Within HSE, PbCd$_5$S$_6$ in C2/m, monoclinic is found to have an average distance d$_{avg}$ from Pb to the 6 nearest atoms of 2.894 Å and an average distance d$_{avg}$ from Cd to the 6 nearest atoms of 2.748 Å.